Calculated properties

Compound & Symmetry & Case & Method & Density of states within about 0.4 eV of the Fermi level [states/eV per atom] \\
\hline
InYS2 & Cmme & - & HSE06 & 0.098 \\
Ba₃Sc₂HfO₉ & #164 & +1% biaxial strain in the (0001) plane, other dimensions held & MVS & 0.805 \\
Cu₃AsTe₄ & #31 & - & LDA & 0.447 \\
Cu4ZnCdAl2Te8 & Amm2 & - & PBEsol & 0.448 \\